{"formula": "LaPt3Ga4", "sg": "P4/mmm", "xc": "PBEsol", "atomic volume [Å³ per atom]": 19}
{"formula": "double perovskite Ba2ScTaO6", "sg": "Fm-3m", "xc": "r²SCAN", "atomic volume [Å³ per atom]": 14}